Calculated properties

compound  space group  system  theory  result
ordered Mg₀.₄Zn₀.₆S₀.₂Te₀.₈  No. 160  (11-20) surface plane, t_film = 6.4 Å  HSE06 hybrid DFT  calculated energy gap 2.68 eV
Y₃Cu₈Ga  No. 8  Sc substitutional on Y (next to 12 Cu, 1 Ga and 3 Y), 1/9 substitution  rev-vdW-DF2  density of states N(E) averaged over approximately EF ± 0.4 eV 0.562 states/eV per atom